hydrogen substituting for oxygen (H_O) in amorphous InGaZnO4 generated with a cooling rate of 270 K/ps, EF = E_CBM, μ referenced to ½O2 and ½H2 | DD-PBE0 (remark: a learned potential made the glass; not checked against measurements; some of its traps are shallow in r2SCAN, and may ionise in a larger cell) | site-to-site standard deviation of the formation energy in charge state -1 0.64 eV